First-principles data

We ran HSE06 ΔSCF on r2SCAN+rVV10 geometries on a C atom (in CH3; bonded to 3 H, and to Hf of the surface) of reacted InMe3 (split into C2H6In (on F) and CH3 (on Hf)) on fluorinated monoclinic HfO2(-111), with 18.3 F per nm² (coverage 0.76 per nm²) (remark: not checked against measurements; the surface is metastable, as it has a lower form; other products may be lower) and found that its core-level C 1s binding-energy shift (relative to C bonded to 3 H and In in gaseous InMe3) is 0.85 eV.
We ran RPBE ΔSCF on r2SCAN+rVV10 geometries on a C atom (bonded to 3 H and Si; one of 2 alike) of intact adsorbed SiMe2(NMe2)2 on bare Mo(110) surface (surface coverage 0.89 nm⁻²) (remark: not checked against measurements; at best metastable, as a reacted form is lower; the hole is probably overscreened in this small cell) and found that its core-level C 1s binding-energy shift (relative to C bonded to 3 H and Si in gaseous SiMe2(NMe2)2, after adding the adsorbate-free surface's work function) is -0.41 eV.
We ran HSE06 ΔSCF on r2SCAN+rVV10 geometries on a C atom (in C6H15HfN2; bonded to 2 H, N and C) of the adsorbed product of the step O-Hf(NEtMe)3* → O-Hf(NEtMe)(NMeCHMe)* + HNEtMe (earlier: Hf(NEtMe)4 binds at O-H and loses NEtMe as HNEtMe) on α-cristobalite SiO2 (101) with silanol number αOH = 4.9 nm⁻² (single silanols) (surface coverage 0.61 nm⁻²) (remark: not checked against measurements; the product may have lower forms) and found that its core-level C 1s binding-energy shift (relative to C bonded to 2 H, N and C in gaseous Hf(NEtMe)4) is -0.04 eV.
When a C atom (bonded to H and 2 C, and to Ru of the surface) of intact adsorbed hexafluoroacetylacetone (enol) on bare Ru(0001) (coverage 0.99 per nm²) is calculated with PBEsol ΔSCF on r2SCAN+rVV10 geometries (remark: not checked against measurements), the core-level C 1s binding-energy shift (relative to C bonded to H and 2 C in gaseous Hhfac, after adding the adsorbate-free surface's work function) is -2.17 eV.